DFT results

Sr:Hf0.5Zr0.5O2, monoclinic P21/c, with Sr on 3.12% of cation sites, compensating V_O on 1.56% and uncompensated V_O on 3.12% of O sites, stress-free, one quasi-random Zr16Hf15SrO61 cell by r2SCAN+rVV10 → ECN of O 3.4, mean bond length at O sites 2.132 angstrom
polar orthorhombic Hf0.5Zr0.5O2 (space group 29) with cation-site Tm at 6.25% and compensating O vacancies on 1.56% of the O sublattice, stress-free, one quasi-random Hf15Zr15Tm2O63 cell by r2SCAN+rVV10 → ECN of O 3.4, mean bond length at O sites 2.139 angstrom
lanthanum and niobium co-doped o-HfO2 (Pbcn), dopant contents 6.25% La and 6.25% Nb of cation sites, clamped to the polar phase's (001) plane at 0% biaxial strain, in its own lowest orientation, one quasi-random Hf28La2Nb2O64 cell by r2SCAN+rVV10 → ECN of O 2.8, mean bond length at O sites 2.090 angstrom
monoclinic HfO2 (P21/c) alloyed with Ba and Ta at 3.12% and 6.25% of the metal sites, respectively, stress-free, one quasi-random Hf29Ta2BaO64 cell by r2SCAN+rVV10 → ECN of O 3.3, mean bond length at O sites 2.123 angstrom
polar orthorhombic (Pca21) ZrO2 with uncompensated vacancies on 1.56% of the O sites, (001) film at +2% biaxial strain, Zr32O63 cell by r2SCAN+rVV10 → ECN of O 3.4